Computed values

ordered AlP₀.₅As₀.₅ in P4̄m2, No. 115 by optB86b-vdW (remark: doubtful: it includes the strain energy of another functional's geometry) → ΔE relative to the I4̄2d configuration 4.104 meV/atom
ordered Cd₀.₅Zn₀.₅Te in Pmn2₁, No. 31 by PBEsol → ΔE relative to the I4̄2d configuration 4.356 meV/atom
ordered In₀.₅Al₀.₅Bi in Cm, No. 8 by MACE-MPA-0 (machine-learned potential) → ΔE relative to the I4̄2d configuration 10.45 meV/atom
ordered Ga₀.₅Al₀.₅Bi in Ama2, No. 40 by HSE06 (remark: doubtful: it includes the strain energy of another functional's geometry) → ΔE relative to the I4̄2d configuration -1.576 meV/atom
CuGaO₂ in C2, No. 5, C2 order by r2SCAN-L (remark: doubtful: it includes the strain energy of another functional's geometry) → ΔE relative to the I4̄2d configuration 53.72 meV/atom
AgGaSe₂ in Aem2, No. 39 by r2SCAN → ΔE relative to the I4̄2d configuration 47.77 meV/atom
ordered AlP₀.₅Sb₀.₅ in Fdd2, No. 43, I-4 order by r2SCAN → ΔE relative to the I4̄2d configuration 0.000 meV/atom
Hf₂Pt₂GaBi in Pmn2₁, No. 31 by PET-OMat-S (machine-learned potential) → ΔE relative to the I4̄2d configuration 7.941 meV/atom
AgInTe₂ in Pmn2₁, No. 31 by MACE-MPA-0 (machine-learned potential) → ΔE relative to the I4̄2d configuration 58.77 meV/atom
Ga₂GeTe in Aem2, No. 39 by r2SCAN → ΔE relative to the I4̄2d configuration 20.89 meV/atom
CuInS₂ in Fdd2, No. 43, I-4 order by PBEsol → ΔE relative to the I4̄2d configuration 0.000 meV/atom
MgGeP₂ in Cm, No. 8 by PBEsol → ΔE relative to the I4̄2d configuration 147.7 meV/atom
AgAlSe₂ in Cm, No. 8 by HSE06 (remark: doubtful: it includes the strain energy of another functional's geometry) → ΔE relative to the I4̄2d configuration 185.3 meV/atom
Hf₂RuPdP₂ in Cm, No. 8 by r2SCAN-L (remark: doubtful: it includes the strain energy of another functional's geometry) → ΔE relative to the I4̄2d configuration 9.234 meV/atom
AgAlS₂ in P4̄m2, No. 115 by HSE06 (remark: doubtful: it includes the strain energy of another functional's geometry) → ΔE relative to the I4̄2d configuration 37.91 meV/atom
ZnGeAs2 in Pmm2 by r2SCAN → ΔE relative to the I4̄2d configuration 26.92 meV/atom